Simulation summary

| Formula | Case | Functional | Remark | Initial-state contribution to the Zn 1s binding energy shift from the average over Zn atoms in the defect-free film [eV] | Zn 1s binding energy shift in the initial-state approximation, relative to the same atom without the defect [eV] |
|---|---|---|---|---|---|
| InGaZnO4 in a low-density amorphous state at 5.53 g/cm³ | Zn atom (bonded to 4 O; to 5 O without the defect; 3.12 Å from the defect) at an O vacancy (charge +2; the missing O was bonded to 2 In and 1 Ga; nearest metals In at 2.5 Å, Ga at 3.0 Å, In at 3.0 Å, Zn at 3.1 Å and In at 3.3 Å) | r2SCAN | not checked against measurements; a learned potential made the glass; without the cell's charged background, about 0.2 eV higher per unit of positive charge; with the core hole its sign may differ | -0.47 | -0.02 |